Calculated properties

formula  space group  case  method  result
BaLi2O2  I41/amd  -  MACE-MPA-0 (machine-learned potential)  bulk modulus 56 GPa
Sn3As4  P-43m  at 3 GPa  MS2  volume 25.5 Å³/atom
MoCo2Ti  I4/mmm  -  r²SCAN  density of states within about 0.2 eV of the Fermi level 1.069 states/eV per atom; mean Fermi velocity 3.437 10⁵ m/s
Sc4PtCu2Ga  R-3m  -  PBEsol  energy of formation -0.64 eV/atom